DFT-r2SCAN run on Heusler ScPd2Sn finished: SC gap = 0.42 meV, relative width of the superconducting gap distribution = 79 %, London magnetic penetration depth = 58 nm, coherence length in the superconducting state = 160 nm, phonon-enhanced Sommerfeld coefficient = 7.1 mJ/(K² mol of formula units), D(EF) including both spins = 0.43 per eV per atom
r2SCAN + spin-orbit coupling run on Li4Ca2MgSi2N6 (C2/m), electrons finished: peak relaxation-time-normalized power factor at 300 K with S at least 100 μV K⁻¹ in absolute value = 6.8 ×10¹⁰ W/(m K² s)